DFT (r2SCAN) gives the (111) surface of Tc₂Co [Cmcm] an E_surf of 2.86 J m-2. r2SCAN+rVV10 gives the (110) surface of RbHoBr₄ [C2/c] an E_surf of 0.08 J m-2.